Computed values

Crystal & Symmetry & Case & Theory & Remark & Result \\
\hline
Ti$_{3}$Pd$_{2}$Al$_{2}$ & R$\bar{3}$m, #166 & neutral vacancy on the titanium sublattice (VTi) (next to 6 Al, 6 Pd and 2 Ti), 28-site supercell, all Δμ = 0 relative to the elemental phases & r2SCAN+D3(BJ)-ATM & doubtful: it includes the strain energy of another functional's geometry & formation energy 1.71 eV \\
Sn2HfSiO6 & R3 & sheet, 3 layers & r2SCAN & - & calculated E$_{g}$ 2.42 eV \\
Cr$_{4}$BiSe$_{8}$ & R$\bar{3}$m, #166 & substitutional iron impurity at the chromium site (FeCr) (site 1 of 2), 1 in every 8 substituted & HSE06 & - & net spin magnetic moment per cell 24.87 μB; largest local spin magnetic moment μ$_{spin}$ 3.821 μB \\
K4PtP2 & R-3m & Ba substituting for K (6-fold site), 1 in 16 & PET-OMat-S (machine-learned potential) & - & substitutional energy -1.11 eV \\
ordered PbSe$_{0.75}$Te$_{0.25}$ & Cmmm, #65 & neutral selenium-on-lead antisite defect (SePb) (next to 4 Se and 2 Te), simulation box of 32 atoms & HSE06 & - & calculated maximum bandgap in the neighbourhood of the Fermi energy 0.471 eV; calculated energy of the lowest unoccupied state relative to the highest occupied state 0.471 eV \\
(11$\bar{2}$0)-oriented PtCu$_{2}$Al$_{2}$ surface & P3m1, #156 & 8.1 Å thick film & r2SCAN+SOC & - & calculated E$_{g}$ 0.00 eV \\
Zr$_{4}$BN$_{2}$ & P2$_{1}$/m, #11 & substitutional phosphorus impurity at the nitrogen site (PN), 1 in every 8 substituted & HSE06 & - & substitutional energy 1.96 eV \\
Ga$_{3}$Al$_{4}$As$_{7}$ & I$\bar{4}$m2, #119 & substitutional indium impurity at the gallium site (InGa) (site 1 of 2), 1 in every 6 substituted & r2SCAN & - & a-axis lattice constant 4.036 Å; cell parameter along the c axis 39.89 Å; average nearest-neighbor distance at the 4-coordinate dopant site 2.599 Å; volumetric strain based on volume per atom 1.631 % \\
(010)-oriented ordered Cd$_{0.8}$Hg$_{0.2}$S$_{0.8}$Te$_{0.2}$ surface & Cm, #8 & 8.4 Å thick film & PET-MAD-S 1.6 (machine-learned potential) & - & E$_{surf}$ 0.35 J/m² \\
TiNb$_{2}$Ge$_{2}$ & P4/mbm, #127 & neutral vacancy on the niobium sublattice (VNb), 30-site supercell, all Δμ = 0 relative to the elemental phases & MACE-MPA-0 (machine-learned potential) & - & formation energy 1.76 eV \\
Mg$_{2}$InCr$_{3}$S$_{8}$ & R$\bar{3}$m, #166 & - & r2SCAN & not the ground state & a-axis lattice constant 7.269 Å; cell parameter along the c axis 18.12 Å \\
(001)-oriented NiTi surface & P2$_{1}$/m, #11 & 4.6 Å thick film & r2SCAN & - & E$_{surf}$ 1.88 J/m² \\
HfVF$_{6}$ & Fm$\bar{3}$m, #225 & substitutional titanium impurity at the vanadium site (Ti$_{V}$), 1 in every 4 substituted & PBEsol & - & net spin magnetic moment per cell 11 μB; largest local spin magnetic moment μ$_{spin}$ 2.320 μB \\
Rb$_{2}$CdFCl$_{3}$ & Immm, #71 & substitutional barium impurity at the rubidium site (BaRb), 1 in every 10 substituted & r2SCAN & - & substitutional energy -0.73 eV \\
MgCd2SeTe2 & Imm2 & Ga substituting for Cd (next to 2 Se and 2 Te), 1 in 10 & r2SCAN & - & a-axis lattice constant 4.494 Å; b-axis length 4.560 Å; cell parameter along the c axis 18.86 Å; average nearest-neighbor distance at the 4-coordinate dopant site 2.697 Å; volumetric strain based on volume per atom -0.196 % \\
(010)-oriented K$_{2}$VCl$_{3}$F surface & Immm, #71 & 9.8 Å thick film & r2SCAN+rVV10 & not the ground state & largest local spin magnetic moment μ$_{spin}$ 2.402 μB \\
MgIrRhAl & F$\bar{4}$3m, #216 & neutral vacancy on the aluminum sublattice (VAl), 32-site supercell, all Δμ = 0 relative to the elemental phases & mBEEF & doubtful: it includes the strain energy of another functional's geometry & formation energy 5.89 eV \\
Cu2Al2SSe3 & C2 & - & MS-PBEl & doubtful: it includes the strain energy of another functional's geometry & E$_{form}$ -0.65 eV/atom \\
Hf$_{3}$Zr$_{3}$In & P6$_{3}$/m, #176 & - & r2SCAN+D3(BJ)+SOC & - & DOS within ~0.4 eV of E$_{F}$ 0.936 states/eV per atom \\
ordered InSe$_{0.5}$S$_{0.5}$ & P6$_{3}$mc, #186 & neutral sulfur self-interstitial (S$_{i}$), simulation box of 48 atoms & HSE06+D3(BJ) & - & calculated maximum bandgap in the neighbourhood of the Fermi energy 1.449 eV; calculated energy of the lowest unoccupied state relative to the highest occupied state 1.449 eV \\
ZrOsFeSn & P$\bar{4}$3m, #215 & - & HSE06 & - & density ρ 11.93 g/cm3; average nearest-neighbour interatomic distance 2.716 Å; a-axis lattice constant 6.333 Å; mean bond length at the Os site for 8-fold coordination 2.767 Å \\
Pd$_{4}$Au$_{4}$Bi & I4/mmm, #139 & - & PET-OMAD-S (machine-learned potential) & - & second-order elastic constant C$_{44}$ 44.64 GPa; Poisson's ratio (Voigt–Reuss–Hill average) 0.397; longitudinal wave speed c$_{L}$ in a polycrystal 3.607 km s⁻¹; transverse acoustic velocity v$_{T}$ in polycrystalline form 1.494 km s⁻¹; Debye temperature Θ$_{D}$ from the average sound velocity 197.2 K \\
ordered Ga$_{0.625}$Al$_{0.375}$As$_{0.75}$Sb$_{0.25}$ & Pm, #6 & neutral vacancy on the arsenic sublattice (VAs) (site 6 of 6), 32-site supercell, all Δμ = 0 relative to the elemental phases & SevenNet-l3i5 (machine-learned potential) & - & formation energy 2.77 eV \\
BaV$_{2}$P$_{2}$ & I4/mmm, #139 & - & PBEsol+DMFT & - & max. long-lived d moment (PM state) 0.448 μB; largest equal-time local magnetic moment of any d shell 1.913 μB \\
Ca$_{5}$MgTe$_{6}$ & C2/m, #12 & - & SG4 & doubtful & m$_{e}$* 0.36 m_e \\
Be12Au & I4/mmm & neutral N interstitial, 52-atom cell, Au-rich & PBEsol & - & formation energy 0.37 eV \\
WP$_{2}$ (tungsten diphosphide) & C2/m, #12 & substitutional sulfur impurity at the phosphorus site (SP) (8-fold site), 1 in every 24 substituted & SOGGA & doubtful: it includes the strain energy of another functional's geometry & substitutional energy 0.61 eV \\
CaRhGe2 & C2/m & - & HSE06 & - & DOS within ~0.4 eV of E$_{F}$ 0.402 states/eV per atom \\
Hg$_{3}$PbTe$_{4}$ & Pm$\bar{3}$m, #221 & - & LDA & - & DOS within ~0.4 eV of E$_{F}$ 0.417 states/eV per atom; shear modulus (VRH average) 24.26 GPa; polycrystalline Young's modulus (Hill) 65.21 GPa; highest phonon frequency at q = 0 for the cell used in the calculation 139.4 cm^-1; transverse acoustic velocity v$_{T}$ in polycrystalline form 1.557 km s⁻¹; Debye temperature Θ$_{D}$ from the average sound velocity 172.8 K \\
ordered InSe$_{0.75}$S$_{0.25}$ & - & substitutional chlorine impurity at the selenium site (ClSe) (site 3 of 3) in a sheet, 1 in every 12 substituted & r2SCAN+D3(BJ) & doubtful & work function φ 4.06 eV \\
(110)-oriented CaMgLa$_{2}$ surface & P4/mmm, #123 & 14.1 Å thick film & HSE06 & - & calculated E$_{g}$ 0.00 eV \\
AgTeI & C2/m, #12 & - & PET-OMat-S (machine-learned potential) & - & V/N 34.5 Å3/atom \\